Computed values

* ZrB2 in P6/mmm, no. 191, gallium on the boron site: r²SCAN (remark: not checked against measurements; may not be converged with the cell's size) solution energy (against bulk Ga and bulk B) 2.80 eV
* HfO2/SiO2/Si(001), O atom (bonded to 1 Si at 1.56 Å and 1 Hf at 2.01 Å with an angle of 126°; 5.9 Å from the defect's centre; 0.1 Å into the amorphous HfO2 from the SiO2/HfO2 interface nearest the channel's upper face) at an O vacancy (charge 0; 0.9 Å into the amorphous SiO2 from the SiO2/HfO2 interface nearest the channel's upper face) in a stack: PBEsol ΔSCF on HSE06 geometries (remark: atoms' shifts narrowly missed their lab check; one small model of the interface; includes a wider rearrangement of the stack; its carriers may lie in a trap of the stack's own; atoms move off their sites; a lower structure may be missing; includes this model's interface dipole) core-level O 1s binding-energy shift (relative to the mean line inside the amorphous SiO2 on the channel's upper face without the defect) -1.48 eV, initial-state part of the O 1s shift (relative to the mean line inside the amorphous SiO2 on the channel's upper face without the defect) -1.04 eV, final-state (screening) part of the O 1s shift (relative to the mean line inside the amorphous SiO2 on the channel's upper face without the defect) -0.44 eV
* Ta2C in P-3m1, no. 164, titanium interstitial migration: r²SCAN Bader charge of Ti (at the transition state) 0.25 e, magnetic moment of Ti (at the transition state) 0 μB, relaxation volume (at the transition state) 19.7 Å³, shortest Ti-Ta distance (at the transition state) 2.02 Å, shortest Ti-C distance (at the transition state) 2.22 Å
* AlN(10-10) surface with each top-layer Al capped by one OH and each top-layer N by one H, band of the O-H stretch of weakly hydrogen-bonded OH bonded to Al (3 modes per cell) at the reacting site before the step O-H* + Hf(NMe2)4 → O-Hf(NMe2)3* + HNMe2, 0.9 nm² cell: GGA-PBEsol mean length of the stretching bonds 0.977 Å
* reaction SiCH3* → CH3* + Si* on Ni-terminated δ-Ni2Si(100) (axes b < a < c) precovered with 13.4 Si per nm², 1.05 nm² cell: harmonic transition-state theory on r2SCAN+rVV10//rev-vdW-DF2 (remark: the same calculation in rev-vdW-DF2 missed its lab check on clean surfaces' barriers; the surface itself rearranges) log10 of the forward rate constant in s⁻¹ (200 °C) -2.7, log10 of the forward rate constant in s⁻¹ (300 °C) 0.0, log10 of the forward rate constant in s⁻¹ (400 °C) 1.9, log10 of the backward rate constant in s⁻¹ (300 °C, per site at unit coverages) -6.3
* ordered AlSb0.75As0.25 in P-43m, no. 215, tungsten on the aluminum site, an ordered alloy: DD-RSH-CAM zero phonon line (electron capture at charge +1) 0.84 eV, relaxation energy (electron capture at charge +1) 0.21 eV, mean phonon energy (electron capture at charge +1) 23 meV, lower bound on the Huang Rhys factor (electron capture at charge +1) 9.2, classical barrier to nonradiative capture (electron capture at charge +1) 0.48 eV, emission peak if radiative (electron capture at charge +1) 0.63 eV
* 5-layer WSe2 stacked AbA BcB CbC BaB AbA from bottom to top, sites lettered from the bottom, anions in capitals: rev-vdW-DF2 (remark: not checked against measurements; sensitive to the choice of valence shells) interlayer binding energy (per interface) 22.79 meV/Å²
* trisilylamine adsorbed on bare wurtzite ZnO(10-10), coverage 0.75 per nm², intact: r2SCAN+rVV10 (remark: at best metastable, as a reacted form is lower in r2SCAN+rVV10) deformation energy of the surface 0.15 eV, deformation energy of the adsorbate 0.25 eV, interaction energy of the deformed adsorbate and surface -1.72 eV, nonlocal dispersion term of the adsorption energy -0.49 eV
* H interstitial near the SiO2/4H-SiC(11-20) interface, 6.8 Å into the 4H-SiC from interface 1, bonded to 1 C + 1 Si at charge +1, bonded to 4 Si at charge -1: HSE (remark: one site in one model; this method missed its lab check) isotropic H-1 hyperfine coupling of the atom with the most spin (charge state 0) 1062.4 MHz
* TaN in Fm-3m, free-standing 0.78 nm diameter [110] nanowire, 14 atoms per repeat, as Ta7N7, 300 K, current along the wire, by projection on atomic spheres: r²SCAN (remark: magnetic here, unlike the bulk, perhaps spuriously) share of the ballistic conductance (on the undercoordinated atoms) 90.0 %
* GaMe3 adsorbed on bare Ge(111), with adatoms and rest atoms (2×2), coverage 0.60 per nm², intact: r2SCAN+rVV10 (remark: at best metastable, as a reacted form is lower in r2SCAN+rVV10) net Bader charge on the adsorbate -0.18 e, vacuum level shift on adsorption 0.26 eV
* 4H-SiC, boron on the silicon site adjacent to magnesium on the silicon site, 4H polytype, charge 0, C1 symmetry: r²SCAN (remark: the ground state's spin is unsure) bond length B-C (the shortest at the defect) 1.672 Å, net spin moment 3 μB